Calculated properties

- CsSnGaF6 (P1), -2.4% uniaxial strain along [001]: PET-MAD-S 1.6+D3(BJ) (machine-learned potential) energy relative to the unstrained cell 0.432 meV/atom, uniaxial stress, positive in tension -0.336 GPa
- LiNaS (F-43m): HSE06 calculated smallest direct gap 4.165 eV
- InAg5 (C2/m): PET-OMat-S (machine-learned potential) formation energy 0.0 eV/atom
- Al3BN2As2 (Cm): HSE06 volume 14 Å³/atom